Computed values

Calculations on Ga substituting for Zn in Ti-Pt-Zn compound Ti2Pt3Zn2 [#166] (1 in 8) with PET-MAD-S 1.6 (machine-learned potential) yield a substitution energy of -0.13 eV.

Calculations on Ga substituting for Si (site 2 of 2) in Ti2Si2MoC5 [#160] (1 in 8) with MACE-MPA-0 (machine-learned potential) yield a substitution energy of 1.48 eV.

With BLYP, we obtain for Ba substituting for La in La2BiS [R-3m] (1 in 14) (remark: doubtful: it includes the strain energy of another functional's geometry) a substitution energy of -0.02 eV.

Calculations on As substituting for Ni in hexagonal perovskite NiBaO3 (1 in 6) with SCAN+rVV10 (remark: doubtful: it includes the strain energy of another functional's geometry) yield a substitution energy of -1.03 eV.

Calculations on Sb substituting for Pt in platinum boride Pt2B [#194] (1 in 16) with LDA (remark: doubtful: it includes the strain energy of another functional's geometry) yield a substitution energy of 1.20 eV.

Calculations on Ga substituting for Mg in LaMgNO [#29] (1 in 8) with GGA-PBEsol yield a substitution energy of 1.87 eV.

With r²SCAN, we obtain for Zr substituting for Bi in yttrium thallium bismuth sulfide YTl2BiS4 [#10] (1 in 4) a substitution energy of -3.03 eV.

With HSE, we obtain for Mg substituting for In in Sc-Ni-In compound Sc3Ni8In [#160] (1 in 4) (remark: doubtful: it includes the strain energy of another functional's geometry) a substitution energy of 0.16 eV.

With PET-OMAD-S (machine-learned potential), we obtain for Ru substituting for Nb (site 2 of 2) in niobium selenide NbSe2 [#194] (1 in 16) (remark: doubtful: it includes the strain energy of another functional's geometry) a substitution energy of 1.10 eV.

With HSE, we obtain for Ag substituting for Pt in L12 Cu3Pt (1 in 8) (remark: doubtful: it includes the strain energy of another functional's geometry) a substitution energy of 0.74 eV.

With LDA, we obtain for Pb substituting for In (site 2 of 2) in Ga2InN2As [#156] (1 in 8) (remark: doubtful: it includes the strain energy of another functional's geometry) a substitution energy of 1.71 eV.

With GGA-PBEsol, we obtain for In substituting for Sn in scandium iron tin oxide ScFe2SnO6 [#146] (1 in 4) a substitution energy of -0.27 eV.